Sc4S2SeTe3 (space group No. 44) by r²SCAN => density of states within about 0.2 eV of the Fermi level 0.419 states/eV per atom
IrNiCu3Al5 (space group No. 8), +4.5% shear strain between [100] and [010] by GGA-PBEsol => density of states within about 0.2 eV of the Fermi level 0.315 states/eV per atom, energy relative to the unstrained cell 6.832 meV/atom, shear stress 3.522 GPa
Au8Li (space group I4/mmm) by HISS => density of states within about 0.2 eV of the Fermi level 0.228 states/eV per atom
Ge3Sn6C (space group No. 160) by mBEEF => density of states within about 0.2 eV of the Fermi level 0.121 states/eV per atom
TiNiSi2 (space group No. 123) by AM05 => density of states within about 0.2 eV of the Fermi level 0.487 states/eV per atom, mean Fermi velocity 4.159 10⁵ m/s
Hf2Si3C5 (space group No. 119) by rMS-RPBEl => density of states within about 0.2 eV of the Fermi level 0.072 states/eV per atom
Mn4Co3Ni (space group No. 139) by HSE12s => density of states within about 0.2 eV of the Fermi level 0.626 states/eV per atom, spin polarisation near the Fermi level -76.57 %, largest spin moment on one atom 3.783 μB
Zr3TaGe2 (space group No. 164) by SG4 => density of states within about 0.2 eV of the Fermi level 0.604 states/eV per atom
TaTiMo5Pd (space group No. 71), on the lattice of TaTiNb5Pd by r²SCAN => density of states within about 0.2 eV of the Fermi level 1.069 states/eV per atom
Fe7Ni (space group No. 47), -2.25% biaxial strain in the (001) plane by HSE => density of states within about 0.2 eV of the Fermi level 0.358 states/eV per atom, spin polarisation near the Fermi level -38.56 %, largest spin moment on one atom 3.236 μB, energy relative to the unstrained cell 4.875 meV/atom, mean in-plane stress, positive in tension -4.342 GPa
Pu2Au2In (space group P4/mbm) by GGA-PBEsol (remark: not the ground state) => density of states within about 0.2 eV of the Fermi level 3.687 states/eV per atom, spin polarisation near the Fermi level 85.74 %, shear modulus (Hill average) 28.49 GPa, Young's modulus (Hill average) 76.75 GPa, elastic constant C11 109.6 GPa, elastic constant C12 61.39 GPa
Ti2S3Se (space group Pm) by N12 => density of states within about 0.2 eV of the Fermi level 0.208 states/eV per atom
B2 RhMn by DFT-LDA => density of states within about 0.2 eV of the Fermi level 0.793 states/eV per atom, mean Fermi velocity 4.266 10⁵ m/s, spin polarisation near the Fermi level 65.04 %, shear modulus (Hill average) 100.7 GPa, Young's modulus (Hill average) 263.4 GPa, elastic constant C11 317.5 GPa
Nb5CuAl4 (space group No. 123), -0.8% biaxial strain in the (110) plane by optPBE-vdW => density of states within about 0.2 eV of the Fermi level 0.624 states/eV per atom, energy relative to the unstrained cell 0.404 meV/atom, mean in-plane stress, positive in tension -0.603 GPa
Zr6RuGa2 (space group No. 189) by HSE => density of states within about 0.2 eV of the Fermi level 0.789 states/eV per atom, shear modulus (Hill average) 56.43 GPa, Young's modulus (Hill average) 145.7 GPa, elastic constant C11 191.0 GPa, elastic constant C12 89.93 GPa, elastic constant C13 75.21 GPa
MnFeGe2 (space group No. 123) by PBEsol+SOC => density of states within about 0.2 eV of the Fermi level 0.775 states/eV per atom, largest spin moment on one atom 0.836 μB, largest orbital moment on one atom, in size 0.015 μB
TaPt6Sn (space group No. 123), -1.5% biaxial strain in the (001) plane by OFR2 => density of states within about 0.2 eV of the Fermi level 0.548 states/eV per atom, energy relative to the unstrained cell 8.161 meV/atom, mean in-plane stress, positive in tension -5.397 GPa
TaW7 (space group No. 71) by WC => density of states within about 0.2 eV of the Fermi level 0.375 states/eV per atom
Sr2Au3AlSi4 (space group No. 115) by rSCAN => density of states within about 0.2 eV of the Fermi level 0.259 states/eV per atom
TiRh2Al (space group No. 225) by GW (G0W0@PBEsol) => density of states within about 0.2 eV of the Fermi level 0.779 states/eV per atom, mean Fermi velocity 2.920 10⁵ m/s
CoNi6Sb (space group No. 123) by GAM => density of states within about 0.2 eV of the Fermi level 1.284 states/eV per atom, spin polarisation near the Fermi level -75.03 %, largest spin moment on one atom 2.055 μB
W3CrB4 (space group No. 44), +1.5% uniaxial strain along [100] by MS-B86bl => density of states within about 0.2 eV of the Fermi level 0.404 states/eV per atom
Co2InAg3Ru4 (space group No. 38) by GGA-PBEsol => density of states within about 0.2 eV of the Fermi level 1.067 states/eV per atom, spin polarisation near the Fermi level -18.97 %, largest spin moment on one atom 0.936 μB
Ti3MoSi4 (space group No. 47), -3% biaxial strain in the (001) plane by SOGGA => density of states within about 0.2 eV of the Fermi level 0.572 states/eV per atom, energy relative to the unstrained cell 14.17 meV/atom, mean in-plane stress, positive in tension -5.746 GPa